Computed values

Within LAK on r2SCAN geometries, a Zn atom (neighbours O at 1.92, 1.93 and 1.94 Å; H at 1.76 Å; nearest metal Zn at 3.12 Å; 1.76 Å from the defect) at an O vacancy holding two H (charge +2; as one H on metal and a hydroxyl; the missing O was bonded to 2 In, 1 Ga and 1 Zn; nearest metals Zn at 2.0 Å, In at 2.2 Å, In at 2.3 Å, Ga at 2.5 Å and In at 3.4 Å) in In-Ga-Zn oxide (amorphous, 1:2:1 metal atomic ratio) (remark: such values missed their lab check; a learned potential made the glass) is found to have a ⁶⁷Zn C_Q of 18.6 MHz and a quadrupole asymmetry parameter η of 0.48.